First-principles data

Ga interstitial in a-W39Si23N38, initial guess: largest voids, structure relaxed, mean across sites
functional: r2SCAN
remark: this method missed its lab check; a learned potential made the glass; the glass settled further at some sites; single hops understate the barrier to diffusion
lowest single-hop migration barrier: 1.32 eV
solution energy at the transition state of the lowest-barrier hop (bulk Ga reference): 1.42 eV

K interstitial in a-Ru72B28, initial guess: largest voids, structure relaxed, mean across sites
functional: r2SCAN
remark: this method missed its lab check; a learned potential made the glass; other atoms move most in some hops; single hops understate the barrier to diffusion
lowest single-hop migration barrier: 2.45 eV

Pd interstitial in a-Ru80P20, initial guess: largest voids, structure relaxed, mean across sites
functional: r2SCAN
remark: this method missed its lab check; a learned potential made the glass; some hops don't start from their lowest state; single hops understate the barrier to diffusion
lowest single-hop migration barrier: 1.11 eV

an extra Re atom in amorphous Ru50Zr50, relaxed from the largest voids, mean over sites
functional: RPBE on r2SCAN geometries
remark: the same calculation in r2SCAN missed its lab check; a learned potential made the glass; single hops understate the barrier to diffusion
lowest single-hop migration barrier: 0.99 eV

Na interstitial in a-Mo2C, initial guess: largest voids, structure relaxed, mean across sites
functional: RPBE on r2SCAN geometries
remark: the same calculation in r2SCAN missed its lab check; a learned potential made the glass; a lower path may be missing; other atoms move most in some hops; single hops understate the barrier to diffusion
lowest single-hop migration barrier: 2.02 eV
solution energy at the transition state of the lowest-barrier hop (bulk Na reference): 5.02 eV

Ga interstitial in a-W50Si20N30, initial guess: largest voids, structure relaxed, mean across sites
functional: RPBE on r2SCAN geometries
remark: the same calculation in r2SCAN missed its lab check; a learned potential made the glass; the glass settled further at some sites; some hops don't start from their lowest state; single hops understate the barrier to diffusion
lowest single-hop migration barrier: 1.57 eV
solution energy at the transition state of the lowest-barrier hop (bulk Ga reference): 2.38 eV

Pd interstitial in a-Ru50Ti50, initial guess: largest voids, structure relaxed, mean across sites
functional: RPBE on r2SCAN geometries
remark: the same calculation in r2SCAN missed its lab check; a learned potential made the glass; single hops understate the barrier to diffusion
lowest single-hop migration barrier: 1.12 eV

Nb interstitial in a-MoN, initial guess: largest voids, structure relaxed, mean across sites
functional: RPBE on r2SCAN geometries
remark: the same calculation in r2SCAN missed its lab check; a learned potential made the glass; single hops understate the barrier to diffusion
lowest single-hop migration barrier: 1.30 eV
solution energy at the transition state of the lowest-barrier hop (bulk Nb reference): 0.83 eV

Sn interstitial in a-TiN, initial guess: largest voids, structure relaxed, mean across sites
functional: PBEsol on r2SCAN geometries
remark: the same calculation in r2SCAN missed its lab check; a learned potential made the glass; the glass settled further at some sites; single hops understate the barrier to diffusion
lowest single-hop migration barrier: 2.41 eV

Re interstitial in a-Ti47N33O20, initial guess: largest voids, structure relaxed, mean across sites
functional: RPBE on r2SCAN geometries
remark: the same calculation in r2SCAN missed its lab check; a learned potential made the glass; a lower path may be missing; other atoms move most in some hops; single hops understate the barrier to diffusion
lowest single-hop migration barrier: 1.99 eV
solution energy at the transition state of the lowest-barrier hop (bulk Re reference): 4.31 eV

an extra B atom in amorphous Zr41Si11N48, relaxed from the largest voids, mean over sites
functional: RPBE on r2SCAN geometries
remark: the same calculation in r2SCAN missed its lab check; a learned potential made the glass; single hops understate the barrier to diffusion
lowest single-hop migration barrier: 1.01 eV
solution energy at the transition state of the lowest-barrier hop (bulk B reference): 1.59 eV

an extra P atom in amorphous Hf41Si11N48, relaxed from the largest voids, mean over sites
functional: PBEsol on r2SCAN geometries
remark: the same calculation in r2SCAN missed its lab check; a learned potential made the glass; the electronic state varies in some hops; single hops understate the barrier to diffusion
lowest single-hop migration barrier: 1.60 eV
solution energy at the transition state of the lowest-barrier hop (bulk P reference): 0.82 eV